Simulation summary

| Compound | Space group | Functional | Remark | Excess enthalpy over a mechanical mixture of Pm-3n MgO and Pm-3n ZnO [meV per atom] |
|---|---|---|---|---|
| MgZn5O6 | P-4m2 | MACE-MPA-0+D3(BJ) (machine-learned potential) | - | -2.458 |
| Mg5ZnO6 | P-4m2 | LDA | doubtful: it includes the strain energy of another functional's geometry | -2.951 |